CuFeTeS (P3m1, #156) / DFT-r2SCAN / density: 5.32 g/cm³ / energy above competing phases: 108 meV/atom / cohesive energy: 3.69 eV/atom / states at Fermi level: 0.26 per eV per atom
Sr4CaSi2 (P6_3/mmc, #194) / DFT-r2SCAN / density: 2.72 g/cm³ / energy above competing phases: 137 meV/atom / cohesive energy: 2.95 eV/atom / states at Fermi level: 0.59 per eV per atom
Ni3AgAs3 (P2/m) / r2SCAN+rVV10 / density: 8.25 g/cm³ / energy above competing phases: 45 meV/atom / cohesive energy: 4.09 eV/atom / states at Fermi level: 0.42 per eV per atom
Sr2ZnI6 (Pc, #7) / DFT-r2SCAN / density: 4.47 g/cm³ / energy above competing phases: 69 meV/atom / cohesive energy: 2.87 eV/atom
NiW2O7 (P2/c) / r2SCAN+U+rVV10 / density: 8.08 g/cm³ / energy above competing phases: 39 meV/atom
Ni2ZrO5 (Pnnm, #58) / r2SCAN+U / density: 6.22 g/cm³ / energy above competing phases: 162 meV/atom
Zr2IrSn (P2_1/c, #14), no spin / DFT-r2SCAN / density: 9.73 g/cm³ / cohesive energy: 6.22 eV/atom / states at Fermi level: 0.524 per eV per atom
PbTiO2 (P4/mmm) / r2SCAN+U+rVV10 / density: 7.80 g/cm³ / energy above competing phases: 585 meV/atom / states at Fermi level: 0.25 per eV per atom
Cs(O2)2Cl (Cm, #8) / DFT-r2SCAN / density: 2.82 g/cm³ / energy above competing phases: 50 meV/atom / cohesive energy: 2.94 eV/atom; vs lab value: Cs(O2)2Cl (Pnma): density 3.33 g/cm³ (277 K)
Cu3RuO4 (P-1, #2) / DFT-r2SCAN / density: 6.49 g/cm³ / energy above competing phases: 69 meV/atom / cohesive energy: 4.43 eV/atom / states at Fermi level: 0.12 per eV per atom
Pr2Cd3Sb4 (P3m1) / r2SCAN+rVV10 / density: 6.56 g/cm³ / energy above competing phases: 22 meV/atom / states at Fermi level: 0.13 per eV per atom
GeS3 (P2_1/c, #14) / r2SCAN+rVV10 / density: 2.67 g/cm³ / energy above competing phases: 62 meV/atom / cohesive energy: 3.56 eV/atom; vs lab value: GeS3 (amorphous): density 2.5 g/cm³
SrCa4Si2 (I-4m2, #119) / DFT-r2SCAN / density: 2.09 g/cm³ / energy above competing phases: 20 meV/atom / cohesive energy: 3.23 eV/atom / states at Fermi level: 0.13 per eV per atom
AgFeGeO4 (I-4, #82) / r2SCAN+U / density: 4.76 g/cm³ / energy above competing phases: 92 meV/atom
Tl2MgO4 (Fd-3m, #227) / DFT-r2SCAN / density: 8.41 g/cm³ / energy above competing phases: 86 meV/atom / cohesive energy: 3.79 eV/atom
ZnGa(CN2)N (P-42_1m, #113) / r2SCAN+rVV10 / density: 4.31 g/cm³ / energy above competing phases: 46 meV/atom / cohesive energy: 4.77 eV/atom